Calculations on antipolar o-HfO2 (Pbca) with 12.5% Y cation substitution compensated by 3.12% vacancies on the O sublattice (coherent with the (001) plane of the polar phase at -2% biaxial strain, in its own most stable orientation, one SQS supercell (Hf28Y4O62)) with PBEsol (remark: not checked against measurements) yield a minimum pseudocubic lattice parameter of 4.954 Å, a median of the three pseudocubic lattice parameters of 5.134 Å and a pseudocubic long-axis length of 5.266 Å.
Calculations on the surface step TiI4* + SiI3* → TiI3* + SiI4* at the Si-terminated (021) surface of C49-phase TiSi2 (axes a < c < b) with rev-vdW-DF2 (remark: this method missed its lab check; the surface itself rearranges; an adsorbate has partly split; close to its periodic image, so may depend on the cell's size; further bonds break past the saddle; the top lies below the separated reactants or products) yield a barrier height from the separately adsorbed reactants of 0.72 eV.